With PBEsol, we obtain for tetragonal ZnZrHfMg (P4mm) (remark: doubtful) an average Fermi velocity of 3.029 10⁵ m/s.

Calculations on tetragonal MgHf (P4/nmm) (at the lattice parameters of HfCd) with optPBE-vdW (remark: doubtful) yield an average Fermi velocity of 3.992 10⁵ m/s.

Calculations on WMoPt2 (Pmmm) (on the lattice of WMoRh2) with LAK (remark: doubtful) yield an average Fermi velocity of 3.527 10⁵ m/s.

Calculations on tetragonal InGa<sub>2</sub>Zr (P4/mmm) with MS-B86bl (remark: doubtful) yield an average Fermi velocity of 6.569 10⁵ m/s.

With r2SCAN+SOC, we obtain for trigonal InAgS<sub>2</sub> (P3m1) (at the lattice parameters of AgInSe<sub>2</sub>) an average Fermi velocity of 2.509 10⁵ m/s.

Calculations on tetragonal InCuNi<sub>2</sub> (P4/mmm) with LDA (remark: doubtful) yield an average Fermi velocity of 4.271 10⁵ m/s.

With HSE06, we obtain for orthorhombic InNb<sub>3</sub> (Cmmm) (remark: doubtful) an average Fermi velocity of 4.971 10⁵ m/s.

Calculations on trigonal Tl<sub>2</sub>Se (P-3m1) (at the lattice parameters of In<sub>2</sub>Se) with r2SCAN (remark: doubtful) yield an average Fermi velocity of 8.225 10⁵ m/s.

With LDA, we obtain for ZrGa2 (P6/mmm) (remark: doubtful) an average Fermi velocity of 4.798 10⁵ m/s.

With r2SCAN, we obtain for LiCu3 (Pmm2) (remark: doubtful) an average Fermi velocity of 8.250 10⁵ m/s.

Calculations on hexagonal Cu<sub>2</sub>TaTi (P-6m2) with HSE06 (remark: doubtful) yield an average Fermi velocity of 3.664 10⁵ m/s.

With PBEsol, we obtain for tetragonal Pd<sub>2</sub>TiCa (P4/mmm) (remark: doubtful) an average Fermi velocity of 3.164 10⁵ m/s.